PBE gives a freestanding sheet of 3R-MoSe2 (layer count 1) an ionization energy of 5.31 eV. r2SCAN+SOC predicts that the (010) Ga2Al2N3As surface (space group Cm, No. 8) (8.4 Å slab) has an ionization energy of 5.07 eV. r2SCAN+D3(BJ) gives a freestanding sheet of BiSbSeTe2 (space group R3m, No. 160) (layer count 1) (remark: doubtful) an ionization energy of 5.26 eV. PBEsol predicts that a freestanding sheet of Si2Ge2H has an ionization energy of 4.35 eV. HSE06@PBE gives the (110) ZrSnS4 surface (space group Imma, No. 74) (10.2 Å slab) an ionization energy of 6.76 eV. PBEsol predicts that the (010) ordered Sn0.5Si0.5O2 surface (space group Cmmm, No. 65) (12.9 Å slab) has an ionization energy of 7.32 eV. PBE gives the (10-10) PbS surface (space group P63mc, No. 186) (7.1 Å slab) an ionization energy of 5.04 eV. As measured, PbS (Fm-3m) has an ionisation energy of 5 eV (photoemission threshold). r2SCAN predicts that the (11-20) surface of Ga3P2As (space group P3m1) (7.8 Å film) has an ionization energy of 5.49 eV. PBEsol gives the (001) surface of KSbS2 (space group C2/c) (5.9 Å film) an ionization energy of 4.84 eV. PBE gives the (11-20) surface of SrCdZnAs2 (space group P3m1) (8.6 Å film) an ionization energy of 3.93 eV. WC gives a freestanding sheet of GeSe an ionization energy of 4.38 eV. PBE+D3(BJ) predicts that the (110) Li2O surface (space group Fm-3m, No. 225) (4.9 Å slab) has an ionization energy of 4.66 eV.